Calculated properties

Task: estimate the HSE06 result for rhombohedral InLaO3 (space group R-3c).
Answer: calculated Eg 4.45 eV

Q: What does r2SCAN give for tetragonal Pt2BaP2 (space group P4/nmm)?
A: The ε1 at 633 nm is 0.75 and the imaginary permittivity ε″ at 633 nm is 12.

Task: estimate the r2SCAN+rVV10 result for Ag2PbHgCl6 (space group R3).
Answer: formation enthalpy -0.92 eV atom⁻¹

Task: estimate the r2SCAN result for tetragonal Al19AuLa5 (space group I4mm).
Answer: formation enthalpy -0.45 eV atom⁻¹

Task: estimate the r2SCAN result for BaCo2Ge2 (space group I4/mmm).
Answer: maximum local spin magnetic moment μ_spin within a sphere 1.30 μ_B

Q: What does r2SCAN give for tetragonal BiNi2Ho5 (space group I4/mcm)?
A: The partial DOS of Ho 5d states at EF per eV and Ho atom is 0.90, the partial DOS of Ni 3d states at EF per eV and Ni atom is 0.33, the partial DOS of Bi 6s states at EF per eV and Bi atom is 0.028 and the partial DOS of Bi 6p states at EF per eV and Bi atom is 0.14.

Task: estimate the HSE06 result for monoclinic MnCaCl4 (space group P2/m).
Answer: calculated Eg 5.14 eV

Q: What does r2SCAN give for MgAl5 (space group Amm2)?
A: The L* is 97, the redness (a*) is 0.00, the b* (CIELAB color) is 0.00 and the chroma (C*ab) is 0.00.

Q: What does r2SCAN give for hexagonal AlCr4C2P (space group P-6m2)?
A: The phosphorus 3p occupation number per atom is 3.5 and the occupied P 3p band centre relative to EF is -4.64 eV.

Q: What does r2SCAN give for trigonal AgLi4Br5 (space group P3m1)?
A: The r2SCAN gap without SOC is 2.63 eV.

Q: What does r2SCAN+U give for orthorhombic Pu2MnCuO8 (space group Cmmm)?
A: The average net Bader charge per Cu atom is 1.31 e, the average net Bader charge per Mn atom is 2.00 e, the average net Bader charge per Pu atom is 2.64 e and the average net Bader charge per O atom is -1.07 e.

Q: What does r2SCAN give for tetragonal AlPt3Y2Ge4 (space group P-4m2)?
A: The volume is 18.3 Å^3/atom.